First-principles data

Crystal, Symmetry, Case, Functional, Remark, Result
TiTaN2, I41/amd, "Cd migration by the vacancy mechanism, an ordered alloy, on N's site, paired with a vacancy of N", DFT-r2SCAN, this method missed its lab check; diffusion in real samples may be far faster, "E_a for diffusion, equilibrium c_v, vs. N2 3.94 eV"
wolfram, "Pm-3n, no. 223", "silver diffusing by the vacancy mechanism, substituting for W, as a complex with a vacant W site", DFT-r2SCAN, this method missed its lab check on differences between solutes, "E_a for diffusion, equilibrium c_v 6.52 eV; activation energy for diffusion with a frozen-in vacancy concentration 2.76 eV"
NiAl, Pm-3m, "In migration by the vacancy mechanism, starting from In on Ni's site and a vacancy of Ni, whose lowest pair has In moved to Al's site, rich limits set by the pure elements or spontaneous vacancies, ignoring other compounds", DFT-r2SCAN, this method missed its lab check; an upper bound; diffusion in real samples may be far faster, diffusion activation energy at the equilibrium vacancy concentration under Ni-rich conditions 3.39 eV; diffusion activation energy at the equilibrium vacancy concentration under Al-rich conditions 2.33 eV
trimolybdenum silicide, "Pm-3n, no. 223", "zinc diffusing by the vacancy mechanism, at a Mo lattice site with a paired Mo vacancy, rich limits bounded by the pure elements or by spontaneously forming vacancies, no competing compounds included", PBEsol on r²SCAN geometries, the same calculation in r2SCAN missed its lab check; an upper bound; diffusion in real samples may be far faster, diffusion activation energy at the equilibrium vacancy concentration under Mo-rich conditions 4.15 eV; diffusion activation energy at the equilibrium vacancy concentration under Si-rich conditions 3.66 eV